transition-state theory on rev-vdW-DF2//r2SCAN+rVV10 (no better than guessing on published processes) gives the initial uptake of tricarbonyl(1,3-cyclohexadiene)ruthenium with no inhibitor on WO3 (amorphous, OH: 4.1 nm⁻², W native oxide model) vs SiO2 (amorphous, OH: 4.1 nm⁻²) (under 10 Pa of precursor) (remark: this method missed its lab check on sticking probabilities; first steps on ideal surfaces, not a film's selectivity; one patch of a glass that a learned potential made; the limits are for a further step that takes 1 s or no time; the slab has a lower form; this approach missed its lab check on selectivity; uptake on SiO2 may be too low; uptake on oxidised W may be too high) a lower bound of log10 of the oxidized-W-to-SiO2 uptake-rate ratio at 150 °C of -7.5, a lower bound of log10 of the oxidized-W-to-SiO2 uptake-rate ratio at 250 °C of -8.6, a lower bound of log10 of the oxidized-W-to-SiO2 uptake-rate ratio at 350 °C of -7.6, an upper limit of log10 of the uptake rate on oxidized W over that on SiO2 at 150 °C of 6.0, an upper limit of log10 of the uptake rate on oxidized W over that on SiO2 at 250 °C of 6.6 and an upper limit of log10 of the uptake rate on oxidized W over that on SiO2 at 350 °C of 5.2.